{"compound": "Rb2MnICl3", "space_group": "I4mm", "method": "r²SCAN+U+rVV10 fit to orders", "magnon bandwidth W from a fit to the energies of magnetic configurations [meV]": 10, "Curie-Weiss temperature from energy mapping [K]": -104, "magnon velocity vm by energy-mapping analysis [km s⁻¹]": 5.3}
{"compound": "CdCr2Te4", "space_group": "Fd-3m", "method": "r²SCAN fit to orders", "magnon bandwidth W from a fit to the energies of magnetic configurations [meV]": 95, "Curie-Weiss temperature from energy mapping [K]": 350, "spin-wave stiffness D from energy mapping [meV Å²]": 84}
{"compound": "cobaltic fluoride", "space_group": "Cmmm", "method": "r²SCAN+U fit to orders", "magnon bandwidth W from a fit to the energies of magnetic configurations [meV]": 114, "Curie-Weiss temperature from energy mapping [K]": -1000, "magnon velocity vm by energy-mapping analysis [km s⁻¹]": 38.2, "mean-field T_N from exchange constants fitted to magnetic orderings [K]": 888}
{"compound": "RbMn2Cl5", "space_group": "P6/mmm", "method": "r²SCAN+U fit to orders", "magnon bandwidth W from a fit to the energies of magnetic configurations [meV]": 16, "Curie-Weiss temperature from energy mapping [K]": -191, "magnon velocity vm by energy-mapping analysis [km s⁻¹]": 7.1, "mean-field T_N from exchange constants fitted to magnetic orderings [K]": 160}
{"compound": "TlFe2OF5", "space_group": "Immm", "method": "r²SCAN+U fit to orders", "magnon bandwidth W from a fit to the energies of magnetic configurations [meV]": 84, "Curie-Weiss temperature from energy mapping [K]": -917, "magnon velocity vm by energy-mapping analysis [km s⁻¹]": 29.3, "mean-field T_N from exchange constants fitted to magnetic orderings [K]": 868}
{"compound": "FeHfF6", "space_group": "Immm", "method": "r²SCAN+U fit to orders", "magnon bandwidth W from a fit to the energies of magnetic configurations [meV]": 1, "Curie-Weiss temperature from energy mapping [K]": -4, "mean-field T_N from exchange constants fitted to magnetic orderings [K]": 4}
{"compound": "Ni5MnO6", "space_group": "P-3m1", "method": "r²SCAN+U fit to orders", "magnon bandwidth W from a fit to the energies of magnetic configurations [meV]": 124, "Curie-Weiss temperature from energy mapping [K]": -426, "magnon velocity vm by energy-mapping analysis [km s⁻¹]": 29.8, "mean-field T_N from exchange constants fitted to magnetic orderings [K]": 438}
{"compound": "LiCr2F6", "space_group": "P1", "method": "r²SCAN+U fit to orders", "magnon bandwidth W from a fit to the energies of magnetic configurations [meV]": 20, "Curie-Weiss temperature from energy mapping [K]": 64, "spin-wave stiffness D from energy mapping [meV Å²]": 14}
{"compound": "Cs2CrI4", "space_group": "Cmce", "method": "r²SCAN+rVV10 fit to orders", "magnon bandwidth W from a fit to the energies of magnetic configurations [meV]": 174, "Curie-Weiss temperature from energy mapping [K]": 674}
{"compound": "cubic RbNiF3", "space_group": "Pm-3m", "method": "r²SCAN+U fit to orders", "magnon bandwidth W from a fit to the energies of magnetic configurations [meV]": 61, "Curie-Weiss temperature from energy mapping [K]": -254, "magnon velocity vm by energy-mapping analysis [km s⁻¹]": 21.7, "mean-field T_N from exchange constants fitted to magnetic orderings [K]": 236, "observed": "RbNiF3 (6H, P63/mmc): Curie-Weiss temperature -300 K (Curie-Weiss susceptibility fit)"}
{"compound": "SmMnO3", "space_group": "Pnma", "method": "r²SCAN+U fit to orders", "magnon bandwidth W from a fit to the energies of magnetic configurations [meV]": 57, "Curie-Weiss temperature from energy mapping [K]": 210, "observed": "Curie-Weiss temperature -15 K (approximate, linear region near 70 K only)"}
{"compound": "MnPtF6", "space_group": "R-3", "method": "r²SCAN+U fit to orders", "magnon bandwidth W from a fit to the energies of magnetic configurations [meV]": 3, "Curie-Weiss temperature from energy mapping [K]": -24, "magnon velocity vm by energy-mapping analysis [km s⁻¹]": 1.6, "mean-field T_N from exchange constants fitted to magnetic orderings [K]": 22}